[GGA-PBEsol] SrInAlTe4 (P4/nbm, #125): electron effective mass = 0.20 m_0
[HSE06 hybrid DFT] In3AlP3Sb (Pmm2), +3% biaxial strain in the (100) plane, other dimensions held: mean NN distance = 2.553 Å, min. In–1NN distance = 2.591 Å, longest In bond length in the first coordination shell = 2.840 Å
[MN15-L] Cs2MnCl4Br2 (I4/mmm): largest local magnetic moment (spin contribution) = 3.786 μ_B
[DFT-LDA] Zr3Cu (P4/mmm, #123): computed band gap = 0.0 eV